Calculated properties

Task: estimate the PBE0-D3(BJ)/SMD//B3LYP-D4 result for HF2⁻ attack on a ScCl2(H2O)-OSc(OH)2(H2O) cluster representing Sc2O3 with Sc–O bond rupture in aqueous medium (3 extra explicit H2O, [etchant] = 1 M, incoming ligand coordinates to the metal first) (remark: this method missed its lab check; includes the metal's uptake of water; the metal may hold too few waters; forms with a further bridge, which can be much lower, were left out).
Answer: ΔG of the reactant complex vs. separated reactants (25 °C) -88.1 kJ/mol, ΔG‡(TS1) vs. separated reactants (Sc–F formation, 25 °C) -58.5 kJ/mol, free-energy difference at 25 °C (first intermediate, with the bond intact and a non-water entering group attached to the metal, minus separated reactants) -115.3 kJ/mol, ΔG of TS2 vs. separated reactants (Sc–F formation, 25 °C) -90.4 kJ/mol, Gibbs free energy of the second intermediate (bond intact, new non-water ligand on the metal) relative to the separated reactants at 25 °C -137.4 kJ/mol and ΔG‡ of TS3 (step with 2 H transfers) with respect to the separated reactants at 25 °C -106.2 kJ/mol

Q: What does PBEsol on HSE06 geometries give for Tc on Ti's site in tetragonal SrTiO3 in I4/mcm (charge -1, spin 1, about C2h symmetry, nucleus: Ti with 6 O at 1.92 to 1.99 Å, 3.9 Å from the atom with the most spin, mean of 2 alike) (remark: some of the distortion may be the host's own)?
A: The Voronoi spin population of the atom is 0.052 electrons.

Task: estimate the r2SCAN on r2SCAN+rVV10 geometries result for the reaction Al-O + HF → Al-F + H-O of one molecule with one Al-O bond in non-crystalline MgAl2O4 (one 1.75 Å bond screened for low product energy, nearest neighbours 4 O for the attacked Al and 2 Al plus 1 Mg for the leaving O, whose remaining bonds lie 96° and 132° from this one) (remark: the same calculation in r2SCAN+rVV10 missed its lab check on reaction energies; a learned potential made the glass; other bonds change too; the search is unsure in glasses with a metal; the molecule falls apart with no barrier; the attacked bond doesn't fully break; includes a lasting rearrangement of the glass).
Answer: energy of reaction from the separated gas molecule and glass, negative when energetically favored -2.01 eV

Task: estimate the LAK with a full core hole on r2SCAN geometries result for the mean spectrum of 56 random O atoms in amorphous phase of In-Ga-Zn-O with 10:1:1 cation stoichiometry (without defects, with a broadening of 1 eV, energy calibration based on the measured peak position of ZnO) (remark: such values missed their lab check; a learned potential made the glass).
Answer: rising-edge energy at 0.25 Mb in the O K-edge absorption spectrum 531.40 eV, O K-edge absorption centroid position in the 528–548 eV window 538.30 eV, energy of the 1st of 2 peaks in the oxygen K-edge X-ray absorption spectrum 533.4 eV and photon energy of O K-edge absorption peak 2 of 2 538.1 eV

Task: estimate the r2SCAN+rVV10 on rescaled PBEsol geometries result for the solute Bi on the (111) surface of Cu in Fm-3m (unreconstructed, with the B step (close-packed, with a triangular microfacet), on the vicinal (332) surface with terraces 11.7 Å wide, one Bi per 7.6 Å of step) (remark: this method missed its lab check; sensitive to the k-mesh).
Answer: E_terrace − E_step (total energies at the most stable site of each kind, positive if the step is preferred) 0.50 eV, change in step energy per unit length on moving Bi from the terrace to the step -65 meV/Å, log₁₀(θ_step/θ_terrace) for the most favorable step and terrace sites in the dilute Boltzmann limit at 25 °C 8.4, log₁₀(θ_step/θ_terrace) for the most favorable step and terrace sites in the dilute Boltzmann limit at 200 °C 5.3 and log₁₀(θ_step/θ_terrace) for the most favorable step and terrace sites in the dilute Boltzmann limit at 400 °C 3.7

Task: estimate the r2SCAN+rVV10 result for a shorted capacitor of wurtzite AlN (0001) between Al(111) electrodes (12 cation planes thick, fcc Al strained to fit the film, abrupt single-domain model) (remark: not checked against measurements; an electrode reconstructed).
Answer: electric field across the film thickness (negative when opposing the polarisation) 0.4 MV/cm

Q: What does TASK give for interstitial Cu near the interface of amorphous Al2O3 on amorphous InGaZn4O7 (1.8 Å into the amorphous Al2O3 from interface 1, bonded to 4 O at charge +3, bonded to 4 O at charge +1) (remark: one site in one model; not converged with the cell's size; the same calculation in HSE06 missed its lab check)?
A: The thermodynamic transition level ε(+2/+1) relative to the valence band maximum of amorphous InGaZn4O7 is 1.41 eV.

Task: estimate the harmonic transition-state theory on r2SCAN+rVV10//rev-vdW-DF2 result for the decomposition of adsorbed Ir(acac)2 to adsorbed Ir(CH3C(O)CHC(CH2)O)(acac) and adsorbed atomic hydrogen on Ir(100) (acac: acetylacetonate) (remark: the same calculation in rev-vdW-DF2 missed its lab check on barriers; the barrier may be far too high, as the path may not begin at the reactant's lowest pose).
Answer: lg(k_fwd/s⁻¹) at 200 °C 3.2, lg(k_fwd/s⁻¹) at 300 °C 4.7, lg(k_fwd/s⁻¹) at 400 °C 5.7 and base-10 logarithm of the per-site reverse rate constant in s⁻¹ at 300 °C and unit coverages -3.6